compound & space group & method & bulk DOS at the Fermi level [states/(eV atom)] \\
\hline
PdSi & Pnma & DFT-r2SCAN & 0.250 \\